Q: What does r²SCAN+rVV10 give for the reaction SbH3(g) → SbH2* + H* (dissociative adsorption) at facing atoms of two dimer rows (bare Si and bare Si) on clean Si(001)-(2×1) surface (2.36 nm² cell) (remark: a state with two lone dangling bonds may have a lower, spin-polarized form)?
A: The length of the newly formed Sb–Si bond in the product is 2.60 Å and the length of the newly formed H–Si bond in the product is 1.49 Å.